We ran DFT-PBEsol on the band of the O-H stretch of weakly hydrogen-bonded OH bonded to two Hf (one mode per cell) at the reacting site after the step OH* + aniline → NHPh* + H2O on hydroxylated m-HfO<sub>2</sub>(-111) surface (OH coverage: 2.3 nm⁻² terminal, 2.3 nm⁻² bridging) (1.3 nm² surface cell) (remark: not checked against measurements; the product may have lower forms) and found that its out-of-plane IR intensity per cell is 47 km/mol. When the band of the antisymmetric C-H stretch of CH3 bonded to Si (6 modes per cell) at the reacting site after the step O-H* + SiMe3(NMe2) → O-SiMe3* + HNMe2 on hydroxylated MgO(111), with 13.1 bridging OH per nm² (0.9 nm² surface cell) is calculated with DFT-PBEsol (remark: not checked against measurements; the product may have lower forms; rough, from few k-points), the per-cell infrared absorption intensity summed over x and y in the surface plane is 120 km/mol. When the band of the antisymmetric deformation of CH3 bonded to Si (6 modes per cell) at the reacting site after the step O-H* + SiMe3(OEt) → O-SiMe3* + EtOH on amorphous SiO<sub>2</sub> surface model (OH coverage = 4.1 nm⁻²) (1.5 nm² surface cell) is calculated with DFT-PBEsol (remark: not checked against measurements; one small patch, and a learned potential made the glass; the product may have lower forms), the out-of-plane IR intensity per cell is 7.5 km/mol. When the band of the bend of CH bonded to three C (mixed with the motion of the slab's own bonds; 8 modes per cell) at the reacting site before the step C-H* + SiMe3(NMe2) → C-SiMe3* + HNMe2 on (111)-oriented diamond with hydrogen termination (one H per topmost C) (0.9 nm² surface cell) is calculated with DFT-PBEsol (remark: not checked against measurements; rough, from few k-points), the per-cell infrared absorption intensity summed over x and y in the surface plane is 2.4 km/mol. When the band of the twist of SiH2 bonded to two Si (mixed with the rock of SiH3 bonded to Si; one mode per cell) at the reacting site before the step Si2H5* → SiH* + SiH4(g) (at two bonded surface atoms (Si-Si2H5 and Si-H)) on otherwise H-terminated Si(110) (1.3 nm² surface cell) is calculated with rev-vdW-DF2 (remark: not checked against measurements), the out-of-plane IR intensity per cell is 1.4 km/mol. When the band of the umbrella of CH3 bonded to Si (3 modes per cell) at the reacting site after the step N-H* + SiMe3(NMe2) → N-SiMe3* + HNMe2 on saturated AlN(10-10) with one Al–NH<sub>2</sub> bond per topmost Al and one N–H bond per topmost N (0.9 nm² surface cell) is calculated with DFT-PBEsol (remark: not checked against measurements; the product may have lower forms), the out-of-plane IR intensity per cell is 19 km/mol. We ran DFT-PBEsol on the band of the symmetric N-H stretch of weakly hydrogen-bonded NH2 bonded to Si (4 modes per cell) at the reacting site before the step N-MoF5* + NH3 → N-MoF4(NH2)* + HF (earlier: MoF6 binds at N-H and loses F as HF; one surface proton had also moved) on β-Si<sub>3</sub>N<sub>4</sub>(0001) with surface densities of 6.0 nm⁻² for NH<sub>2</sub> and 6.0 nm⁻² for NH (1.5 nm² surface cell) (remark: not checked against measurements; rough, from few k-points) and found that its per-cell infrared absorption intensity summed over x and y in the surface plane is 310 km/mol. We ran DFT-PBEsol on the band of the rock of SiH2 bonded to two Si (mixed with the wag of H bonded to two Si; motion of the slab's own bonds; the higher in wavenumber of 2 such; one mode per cell) at the reacting site after the step Si2H6(g) → Si2H5* + H* (at the two atoms of one dimer (bare Si and bare Si)) on clean Si0.75Ge0.25(001)-2×1 (2.4 nm² surface cell) (remark: not checked against measurements; the product may have lower forms) and found that its out-of-plane IR intensity per cell is 1.3 km/mol. We ran DFT-PBEsol on the band of the antisymmetric Hf-N stretch of N bonded to two C and Hf (mixed with the rock of CH3 bonded to N; 2 modes per cell) at the reacting site after the step Ge-H* + Hf(NMe2)4 → Ge-Hf(NMe2)3* + HNMe2 on hydrogen-terminated germanium (100)-(2×1) with one hydrogen atom at each end of every dimer (1.3 nm² surface cell) (remark: not checked against measurements; the product may have lower forms) and found that its out-of-plane IR intensity per cell is 0.9 km/mol. We ran DFT-PBEsol on the band of the O-H stretch of weakly hydrogen-bonded OH bonded to three La (one mode per cell) on La<sub>2</sub>O<sub>3</sub>(0001) (hexagonal, hydroxylated, 10.0 OH/nm²) (1.2 nm² surface cell) (remark: not checked against measurements; one of several forms of this termination) and found that its out-of-plane IR intensity per cell is 4.6 km/mol. We ran r²SCAN+rVV10 on the band of the skeletal bend at C bonded to two C and N (mixed with the skeletal bend at CH bonded to two C and Ru; the 2nd highest in wavenumber of 3 such; one mode per cell) at the reacting site after the step aniline → NHPh* + H* (aniline dissociates at a bond to H) on bare Ru(0001) (1.0 nm² cell) (remark: not checked against measurements; the product may have lower forms) and found that its out-of-plane IR intensity per cell is 0.1 km/mol. When the band of the bend of OH bonded to two Al (the highest in wavenumber of 4 such; one mode per cell) at the reacting site after the step O-H* + MoOCl4 → O-MoOCl3* + HCl on hydroxylated α-Al2O3(0001), with 15.3 bridging OH per nm² (1.4 nm² cell) is calculated with r²SCAN+rVV10 (remark: not checked against measurements; the product may have lower forms), the out-of-plane IR intensity per cell is 15 km/mol. When the band of the bend of OH bonded to two Sr and Ti (the lower in wavenumber of 2 such; 4 modes per cell) on hydroxylated tetragonal SrTiO3(001), SrO-ended, with 3.3 OH that bridge two Sr and 3.3 lattice OH per nm² (1.2 nm² surface cell) is calculated with rev-vdW-DF2 (remark: not checked against measurements; the real surface's full reconstruction is left out), the out-of-plane IR intensity per cell is 0.0 km/mol. We ran r²SCAN+rVV10 on the band of the scissor of NH2 bonded to Ga (mixed with the antisymmetric deformation of NH3 bonded to Ga; the highest in wavenumber of 4 such; one mode per cell) on GaN(0001) slab with its topmost Ga atoms present as 75% Ga–NH<sub>2</sub> and 25% Ga–NH<sub>3</sub> (1.0 nm² surface cell) (remark: not checked against measurements; the slab has an unscreened polarization field) and found that its out-of-plane IR intensity per cell is 11 km/mol. When the band of the symmetric Mo-N stretch of NH2 bonded to two Mo (mixed with the skeletal bend at Mo bonded to 10 Mo and N; one mode per cell) at the reacting site after the step NH3 → NH2* + H* (NH3 dissociates at a bond to H) on bare Mo(110) (1.1 nm² cell) is calculated with DFT-PBEsol (remark: not checked against measurements; the product may have lower forms), the out-of-plane IR intensity per cell is 0.5 km/mol.